{"compound": "SiO2(101) (α-cristobalite, 4.9 single silanols/nm²)", "system": "band of the symmetric Ru-C stretch of C bonded to O and Ru (one mode per cell) at the reacting site before the step O-Ru(C5H5)(CO)2* + H2O → O-Ru(OH)(CO)2* + CpH (earlier: RuCpEt(CO)2 binds at O-H and loses Et as C2H6), supercell cross-section 1.6 nm²", "method": "r2SCAN+rVV10", "bond length averaged over the stretching bonds [angstrom]": 1.868, "bond-projected interatomic force constant in Cartesian coordinates [eV/Å²]": 12.2}